Calculated properties

compound	space group	theory	result
Ni₉O₁₀	No. 65	r2SCAN+U	net magnetization 0.00 μ_B/atom
ScRhGe₂	No. 62	r2SCAN	volume 16.6 A^3/atom